Task: estimate the DFT-PBEsol result for In2Sn (C2/m).
Answer: shortest distance between two atoms 3.279 Å

Task: estimate the HSE06@PBE result for a sheet of As<sub>2</sub>S<sub>3</sub> (P-1, triclinic) (1 ML).
Answer: computed band gap 3.1 eV
In the lab, bulk As2S3 (amorphous) shows a band gap of 2.4 eV.